DFT results

Calculations on F migration by the interstitial mechanism in VSi2 (P6222) (in the fastest direction, along [001], under 1 bar each of HF and H2, as if the solution stayed dilute and no compound formed) with r²SCAN + harmonic transition-state theory (remark: not checked against measurements; reaching this path from the most stable site may cost more) yield a log10 P (permeability in atoms/m/s, T = 100 °C) of -46.0, a log10 P (permeability in atoms/m/s, T = 400 °C) of -17.5 and a log10 P (permeability in atoms/m/s, T = 800 °C) of -4.3.
Calculations on interstitial He diffusion in MoN (Pnma, No. 62) (in the fastest direction, along [010], under 1 bar of He, as if the solution stayed dilute and no compound formed) with RPBE + harmonic transition-state theory on rescaled r²SCAN geometries and vibrations (remark: not checked against measurements; the defect's cell may have distorted, which slightly raises its energy) yield a log10 P (permeability in atoms/m/s, T = 100 °C) of -60.8, a log10 P (permeability in atoms/m/s, T = 400 °C) of -26.8 and a log10 P (permeability in atoms/m/s, T = 800 °C) of -11.1.
With RPBE + harmonic transition-state theory on rescaled r²SCAN geometries and vibrations, we obtain for Br migration by the interstitial mechanism in Pd (Fm-3m) (under 1 bar of Br2, as if the solution stayed dilute and no compound formed) (remark: not checked against measurements; run without spin, though r2SCAN would give the crystal moments; the small cell strains the interstitial, raising its energy; the small cell strains the saddle, raising its energy; the barrier differs much at the rougher settings that chose the path) a log10 P (permeability in atoms/m/s, T = 100 °C) of -42.3, a log10 P (permeability in atoms/m/s, T = 400 °C) of -15.4 and a log10 P (permeability in atoms/m/s, T = 800 °C) of -2.9.
With r²SCAN + harmonic transition-state theory, we obtain for interstitial P diffusion in NiSi (Pnma, No. 62) (at rest P takes a site of Si and pushes that atom out, in the fastest direction, along [010], under 1 bar of P2, as if the solution stayed dilute and no compound formed) (remark: not checked against measurements; the lowest interstitial has a host atom off its site, which may take a high barrier to reach; in the undisturbed crystal it would dissolve less, bind to vacancies much more strongly and perhaps move faster; one saddle of the network is mostly a move of host atoms, with an assumed prefactor; reaching this path from the most stable site may cost more) a log10 P (permeability in atoms/m/s, T = 100 °C) of -29.7, a log10 P (permeability in atoms/m/s, T = 400 °C) of -8.9 and a log10 P (permeability in atoms/m/s, T = 800 °C) of 0.9.
Calculations on Cl migration by the interstitial mechanism in VN (P-6m2) (at rest Cl takes a site of N and pushes that atom out, in the fastest direction, along [001], under 1 bar each of HCl and H2, as if the solution stayed dilute and no compound formed) with r²SCAN + harmonic transition-state theory (remark: not checked against measurements; the lowest interstitial has a host atom off its site, which may take a high barrier to reach; in the undisturbed crystal it would dissolve less, bind to vacancies much more strongly and perhaps move faster; the small cell strains the interstitial, raising its energy; the small cell strains the saddle, raising its energy; one saddle of the network is mostly a move of host atoms, with an assumed prefactor; a lower path may have been missed) yield a log10 P (permeability in atoms/m/s, T = 100 °C) of -181.9, a log10 P (permeability in atoms/m/s, T = 400 °C) of -93.4 and a log10 P (permeability in atoms/m/s, T = 800 °C) of -52.1.
Calculations on interstitial Cl diffusion in HfC (Fm-3m, No. 225) (at rest Cl takes a site of C and pushes that atom out, under 1 bar of Cl2, as if the solution stayed dilute and no compound formed) with r²SCAN + harmonic transition-state theory (remark: not checked against measurements; a lower path may have been missed) yield a log10 P (permeability in atoms/m/s, T = 100 °C) of -112.6, a log10 P (permeability in atoms/m/s, T = 400 °C) of -54.7 and a log10 P (permeability in atoms/m/s, T = 800 °C) of -27.8.
With r²SCAN + harmonic transition-state theory, we obtain for interstitial N diffusion in Ni3Al (Pm-3m, No. 221) (under 1 bar each of NH3 and H2, as if the solution stayed dilute and no compound formed) (remark: not checked against measurements; run without spin, though r2SCAN would give the crystal moments; beyond the dilute limit, so only a formal value) a log10 P (permeability in atoms/m/s, T = 800 °C) of 11.7.
Calculations on interstitial I diffusion in Ni (Fm-3m, No. 225) (ferromagnetic, at rest I takes a site of Ni and pushes that atom out, under 1 bar of I2, as if the solution stayed dilute and no compound formed) with r²SCAN + harmonic transition-state theory on rescaled RPBE geometries and vibrations (remark: not checked against measurements; the lowest interstitial has a host atom off its site, which may take a high barrier to reach; in the undisturbed crystal it would dissolve less, bind to vacancies more strongly and perhaps move faster; the small cell strains the interstitial, raising its energy; the small cell strains the saddle, raising its energy; this functional tends to overestimate metals' moments) yield a log10 P (permeability in atoms/m/s, T = 100 °C) of -99.6, a log10 P (permeability in atoms/m/s, T = 400 °C) of -47.3 and a log10 P (permeability in atoms/m/s, T = 800 °C) of -22.9.
Calculations on interstitial Cl diffusion in Ni2Al3 (P-3m1, No. 164) (in the fastest direction, within the (001) plane, under 1 bar of Cl2, as if the solution stayed dilute and no compound formed) with RPBE + harmonic transition-state theory on rescaled r²SCAN geometries and vibrations (remark: not checked against measurements; the lowest interstitial has a host atom off its site, which may take a high barrier to reach; in the undisturbed crystal it would dissolve less, bind to vacancies much more strongly and perhaps move faster; one hop wasn't confirmed by a DFT saddle, so a barrier may be higher; reaching this path from the most stable site may cost more) yield a log10 P (permeability in atoms/m/s, T = 100 °C) of -23.5, a log10 P (permeability in atoms/m/s, T = 400 °C) of -5.0 and a log10 P (permeability in atoms/m/s, T = 800 °C) of 3.6.
With r²SCAN + harmonic transition-state theory, we obtain for interstitial N diffusion in HfB2 (P6/mmm, No. 191) (in the fastest direction, within the (001) plane, under 1 bar each of NH3 and H2, as if the solution stayed dilute and no compound formed) (remark: not checked against measurements; a lower path may have been missed) a log10 P (permeability in atoms/m/s, T = 100 °C) of -52.3, a log10 P (permeability in atoms/m/s, T = 400 °C) of -18.6 and a log10 P (permeability in atoms/m/s, T = 800 °C) of -2.8.
Calculations on F migration by the interstitial mechanism in PtAl2 (Fm-3m) (under 1 bar each of HF and H2, as if the solution stayed dilute and no compound formed) with PBEsol + harmonic transition-state theory on rescaled r²SCAN geometries and vibrations (remark: not checked against measurements; the lowest interstitial has a host atom off its site, which may take a high barrier to reach; in the undisturbed crystal it would dissolve less, bind to vacancies more strongly and perhaps move faster; an unconverged hop may be higher; reaching this path from the most stable site may cost more) yield a log10 P (permeability in atoms/m/s, T = 100 °C) of 1.6, a log10 P (permeability in atoms/m/s, T = 400 °C) of 8.9 and a log10 P (permeability in atoms/m/s, T = 800 °C) of 12.4.
Calculations on interstitial Br diffusion in Mo3Si (Pm-3n, No. 223) (under 1 bar each of HBr and H2, as if the solution stayed dilute and no compound formed) with r²SCAN+rVV10 + harmonic transition-state theory on rescaled r²SCAN geometries and vibrations (remark: not checked against measurements; the small cell strains the interstitial, raising its energy; the small cell strains the saddle, raising its energy) yield a log10 P (permeability in atoms/m/s, T = 100 °C) of -127.5, a log10 P (permeability in atoms/m/s, T = 400 °C) of -63.3 and a log10 P (permeability in atoms/m/s, T = 800 °C) of -33.5.
With r²SCAN+rVV10 + harmonic transition-state theory on rescaled r²SCAN geometries and vibrations, we obtain for interstitial Br diffusion in TaN (P-6m2, No. 187) (at rest Br takes a site of N and pushes that atom out, in the fastest direction, along [001], under 1 bar each of HBr and H2, as if the solution stayed dilute and no compound formed) (remark: not checked against measurements; the small cell strains the interstitial, raising its energy; the small cell strains the saddle, raising its energy; a lower path may have been missed; reaching this path from the most stable site may cost more) a log10 P (permeability in atoms/m/s, T = 100 °C) of -221.9, a log10 P (permeability in atoms/m/s, T = 400 °C) of -115.6 and a log10 P (permeability in atoms/m/s, T = 800 °C) of -66.3.
With r²SCAN + harmonic transition-state theory, we obtain for interstitial P diffusion in Ti2N (P4_2/mnm, No. 136) (at rest P takes a site of N and pushes that atom out, in the fastest direction, along [001], under 1 bar of P2, as if the solution stayed dilute and no compound formed) (remark: not checked against measurements; the lowest interstitial has a host atom off its site, which may take a high barrier to reach; in the undisturbed crystal it would dissolve less, bind to vacancies more strongly and perhaps move faster; one saddle of the network is mostly a move of host atoms, with an assumed prefactor; a lower path may have been missed; reaching this path from the most stable site may cost more) a log10 P (permeability in atoms/m/s, T = 400 °C) of 13.6 and a log10 P (permeability in atoms/m/s, T = 800 °C) of 14.7.
Calculations on interstitial P diffusion in TiAlN2 (I4_1/amd, No. 141) (at rest P takes a site of N and pushes that atom out, in the fastest direction, within the (001) plane, under 1 bar of P2, as if the solution stayed dilute and no compound formed) with PBEsol + harmonic transition-state theory on rescaled r²SCAN geometries and vibrations (remark: not checked against measurements; the small cell strains the interstitial, raising its energy; the small cell strains the saddle, raising its energy; one saddle of the network is mostly a move of host atoms, with an assumed prefactor) yield a log10 P (permeability in atoms/m/s, T = 100 °C) of -92.9, a log10 P (permeability in atoms/m/s, T = 400 °C) of -43.8 and a log10 P (permeability in atoms/m/s, T = 800 °C) of -21.0.
Calculations on interstitial Cl diffusion in Ti5Si3 (P6_3/mcm, No. 193) (in the fastest direction, along [001], under 1 bar of Cl2, as if the solution stayed dilute and no compound formed) with RPBE + harmonic transition-state theory on rescaled r²SCAN geometries and vibrations (remark: not checked against measurements; one saddle of the network is mostly a move of host atoms, with an assumed prefactor; beyond the dilute limit, so only a formal value) yield a log10 P (permeability in atoms/m/s, T = 100 °C) of -5.1, a log10 P (permeability in atoms/m/s, T = 400 °C) of 4.6 and a log10 P (permeability in atoms/m/s, T = 800 °C) of 9.2.
Calculations on interstitial F diffusion in Hf (P6_3/mmc, No. 194) (in the fastest direction, nearly isotropic, under 1 bar each of HF and H2, as if the solution stayed dilute and no compound formed) with RPBE + harmonic transition-state theory on rescaled r²SCAN geometries and vibrations (remark: not checked against measurements) yield a log10 P (permeability in atoms/m/s, T = 800 °C) of 13.9.
Calculations on interstitial Cl diffusion in IrSi (Pnma, No. 62) (in the fastest direction, along [010], under 1 bar each of HCl and H2, as if the solution stayed dilute and no compound formed) with r²SCAN + harmonic transition-state theory (remark: not checked against measurements; the small cell strains the interstitial, raising its energy; the small cell strains the saddle, raising its energy) yield a log10 P (permeability in atoms/m/s, T = 100 °C) of -76.1, a log10 P (permeability in atoms/m/s, T = 400 °C) of -34.7 and a log10 P (permeability in atoms/m/s, T = 800 °C) of -15.5.
With r²SCAN+rVV10 + harmonic transition-state theory on rescaled r²SCAN geometries and vibrations, we obtain for interstitial C diffusion in TaSi2 (P6_222, No. 180) (in the fastest direction, along [001], under 1 bar each of CH4 and H2, as if the solution stayed dilute and no compound formed) (remark: not checked against measurements) a log10 P (permeability in atoms/m/s, T = 100 °C) of -41.3, a log10 P (permeability in atoms/m/s, T = 400 °C) of -10.5 and a log10 P (permeability in atoms/m/s, T = 800 °C) of 4.1.
With r²SCAN + harmonic transition-state theory, we obtain for interstitial N diffusion in Ti2AlC (P6_3/mmc, No. 194) (in the fastest direction, within the (001) plane, under 1 bar of N2, as if the solution stayed dilute and no compound formed) (remark: not checked against measurements; reaching this path from the most stable site may cost more; beyond the dilute limit, so only a formal value) a log10 P (permeability in atoms/m/s, T = 100 °C) of 18.7, a log10 P (permeability in atoms/m/s, T = 400 °C) of 18.5 and a log10 P (permeability in atoms/m/s, T = 800 °C) of 18.5.
With r²SCAN+rVV10 + harmonic transition-state theory on rescaled r²SCAN geometries and vibrations, we obtain for interstitial O diffusion in WN (Pm-3m, No. 221) (at rest O takes a site of N and pushes that atom out, under 1 bar each of H2O and H2, as if the solution stayed dilute and no compound formed) (remark: not checked against measurements; the lowest interstitial has a host atom off its site, which may take a high barrier to reach; in the undisturbed crystal it would dissolve less, bind to vacancies much more strongly and perhaps move faster; one hop wasn't confirmed by a DFT saddle, so a barrier may be higher; a lower path may have been missed; reaching this path from the most stable site may cost more; beyond the dilute limit, so only a formal value) a log10 P (permeability in atoms/m/s, T = 800 °C) of -7.2.
Calculations on interstitial S diffusion in WSi2 (I4/mmm, No. 139) (in the fastest direction, within the (001) plane, under 1 bar of S2, as if the solution stayed dilute and no compound formed) with r²SCAN + harmonic transition-state theory (remark: not checked against measurements) yield a log10 P (permeability in atoms/m/s, T = 100 °C) of -86.1, a log10 P (permeability in atoms/m/s, T = 400 °C) of -40.0 and a log10 P (permeability in atoms/m/s, T = 800 °C) of -18.7.
With r²SCAN+rVV10 + harmonic transition-state theory on rescaled r²SCAN geometries and vibrations, we obtain for O migration by the interstitial mechanism in WC (P-6m2) (in the fastest direction, nearly isotropic, under 1 bar each of H2O and H2, as if the solution stayed dilute and no compound formed) (remark: not checked against measurements; a lower path may have been missed) a log10 P (permeability in atoms/m/s, T = 100 °C) of -75.7, a log10 P (permeability in atoms/m/s, T = 400 °C) of -32.7 and a log10 P (permeability in atoms/m/s, T = 800 °C) of -12.6.
With PBEsol + harmonic transition-state theory on rescaled r²SCAN geometries and vibrations, we obtain for I migration by the interstitial mechanism in RhSi (Pnma) (at rest I takes a site of Si and pushes that atom out, in the fastest direction, along [010], under 1 bar of I2, as if the solution stayed dilute and no compound formed) (remark: not checked against measurements; the lowest interstitial has a host atom off its site, which may take a high barrier to reach; the small cell strains the interstitial, raising its energy; the small cell strains the saddle, raising its energy; one saddle of the network is mostly a move of host atoms, with an assumed prefactor; a lower path may have been missed) a log10 P (permeability in atoms/m/s, T = 100 °C) of -97.9, a log10 P (permeability in atoms/m/s, T = 400 °C) of -46.6 and a log10 P (permeability in atoms/m/s, T = 800 °C) of -22.7.
With r²SCAN+rVV10 + harmonic transition-state theory on rescaled r²SCAN geometries and vibrations, we obtain for interstitial O diffusion in NbB2 (P6/mmm, No. 191) (in the fastest direction, within the (001) plane, under 1 bar each of H2O and H2, as if the solution stayed dilute and no compound formed) (remark: not checked against measurements; the real crystal is probably full of vacancies, unlike this ideal one) a log10 P (permeability in atoms/m/s, T = 100 °C) of -45.7, a log10 P (permeability in atoms/m/s, T = 400 °C) of -16.4 and a log10 P (permeability in atoms/m/s, T = 800 °C) of -2.8.
With RPBE + harmonic transition-state theory on rescaled r²SCAN geometries and vibrations, we obtain for interstitial P diffusion in TaC (Fm-3m, No. 225) (at rest P takes a site of C and pushes that atom out, under 1 bar each of PH3 and H2, as if the solution stayed dilute and no compound formed) (remark: not checked against measurements; the small cell strains the interstitial, raising its energy; the small cell strains the saddle, raising its energy; reaching this path from the most stable site may cost more) a log10 P (permeability in atoms/m/s, T = 100 °C) of -107.3, a log10 P (permeability in atoms/m/s, T = 400 °C) of -49.3 and a log10 P (permeability in atoms/m/s, T = 800 °C) of -22.3.
Calculations on F migration by the interstitial mechanism in Ta2C (P-3m1) (in the fastest direction, within the (001) plane, under 1 bar of F2, as if the solution stayed dilute and no compound formed) with r²SCAN + harmonic transition-state theory (remark: not checked against measurements; one saddle of the network is mostly a move of host atoms, with an assumed prefactor; beyond the dilute limit, so only a formal value) yield a log10 P (permeability in atoms/m/s, T = 100 °C) of 6.2, a log10 P (permeability in atoms/m/s, T = 400 °C) of 11.3 and a log10 P (permeability in atoms/m/s, T = 800 °C) of 13.7.